DFT results

Q: What does PET-OMat-S (machine-learned potential) give for Al4In2As5P in Cm?
A: The shear modulus (Hill average) is 35.05 GPa, the Young's modulus (Hill average) is 88.61 GPa, the highest zone-centre vibration of the computed cell is 402.9 cm⁻¹, the energy of mixing from In6As5P and Al6As5P in the Cm structure is 5.601 meV/atom, the Poisson's ratio (Hill average) is 0.264 and the Vickers hardness (empirical estimate) is 5.292 GPa.

Q: What does Stillinger-Weber (force field) give for HgZn3Cd4Se8 in Cm, #8?
A: The shear modulus (Hill average) is 28.68 GPa, the Young's modulus (Hill average) is 73.91 GPa, the highest zone-centre vibration of the computed cell is 313.6 cm⁻¹ and the energy of mixing from CdHgSe2 and CdZnSe2 in the Pmn21 structure is 3.088 meV/atom.

Task: estimate the SevenNet-0 (machine-learned potential) result for zinc-blende CdO.
Answer: shear modulus (Hill average) 17.99 GPa, Young's modulus (Hill average) 50.51 GPa, elastic constant C11 99.45 GPa, elastic constant C12 81.93 GPa, elastic constant C44 29.00 GPa and Poisson's ratio (Hill average) 0.404

Task: estimate the PET-MAD-S 1.6 (machine-learned potential) result for Tl2Y6SiC in Fm-3m, #225.
Answer: shear modulus (Hill average) 43.48 GPa, Young's modulus (Hill average) 107.9 GPa, highest zone-centre vibration of the computed cell 472.9 cm⁻¹, Poisson's ratio (Hill average) 0.240, longitudinal speed of sound in a polycrystal 4.575 km/s and transverse speed of sound in a polycrystal 2.675 km/s